DFT results

We ran r2SCAN meta-GGA on the Cr_{i} defect in AlV2C (space group P63/mmc) and found that its Cr site moment, m(Cr) is 1.33 μB, its relaxation volume is 13.8 Å^3, its shortest Cr-Al interatomic distance is 2.19 Å and its shortest Cr-V interatomic distance is 2.46 Å.
We ran r2SCAN meta-GGA on interstitial Cr in Ti (space group P63/mmc) and found that its Cr site moment, m(Cr) is 0 μB, its relaxation volume is 13.6 Å^3 and its shortest Cr-Ti interatomic distance is 1.93 Å.
When Cr interstitial migration in WN (space group Pm-3m) is calculated with RPBE on r2SCAN geometries, the μ(Cr) at the transition state is 1.68 μB.